Formula; Space group; Case; Theory; Remark; Enthalpy of formation [eV per atom]
orthorhombic TaV2Cr4Mo; Pmmm; -; MACE-MPA-0 (machine-learned potential); -; 0.02
tetragonal Al2Zr2TeSe; P4mm; -; revTPSS; -; -0.34
orthorhombic Ru3PtAl4; Pmmm; -; LDA; doubtful: it includes the strain energy of another functional's geometry; -0.80
Ir4CuAl3; Pmmm; -; PBEsol; -; -0.67
monoclinic C13H10N4Se5; C2; -; rVV10; -; 0.11
ZrTiSnS6; R-3; R-3 order with 100% unlike pairs; rev-vdW-DF2; -; -1.16
trigonal AlGeS3; P-31m; -; HSE06+D3(BJ); -; -0.84
orthorhombic Ba2Ni2Al; Immm; -; MACE-MPA-0 (machine-learned potential); -; -0.11
tetragonal Cr2Pt9Cu; I4/mmm; I4/mmm configuration, 56% heteroatomic pairs; MACE-MPA-0 (machine-learned potential); -; -0.21
CrPt9Ag2; P4/mmm; -; r2SCAN; doubtful; -0.11
rhombohedral GdYSb2; R-3m; -; PBEsol; -; -1.20
monoclinic Sn6S2PoTe3; C2/m; -; MS-PBEl; doubtful: it includes the strain energy of another functional's geometry; -0.21
trigonal In4Al2N3P3; P3m1; -; r2SCAN; -; -0.28
orthorhombic Ga2Al2AsSb3; Fmm2; -; PBEsol+D3(BJ); doubtful: it includes the strain energy of another functional's geometry; -0.10
tetragonal TaRu5Al4; P4/mmm; -; PET-OMAD-S (machine-learned potential); -; -0.64
orthorhombic B2NP; Pmma; -; SCAN; doubtful: it includes the strain energy of another functional's geometry; -0.35
hexagonal Sc5Al; P-62m; -; HSE06; doubtful: it includes the strain energy of another functional's geometry; -0.12
orthorhombic ErMn4Fe2Sn6; Cmm2; -; PBE; -; -0.11
monoclinic PbSi4O9; C2; -; PBEsol; -; -2.58
trigonal Zr2TiS2Se4; P3m1; -; PET-OMat-S (machine-learned potential); doubtful: it includes the strain energy of another functional's geometry; -1.32
trigonal RbLiPtF6; P-31m; -; r2SCAN; -; -1.75
orthorhombic Ti2PdCuGa4; Amm2; -; WC; doubtful: it includes the strain energy of another functional's geometry; -0.40
orthorhombic MnFeCo3Ni3; Cccm; -; HSE06; doubtful: it includes the strain energy of another functional's geometry; -0.14
Fe2AlSi; P4/mmm; -; MACE-MPA-0 (machine-learned potential); -; -0.45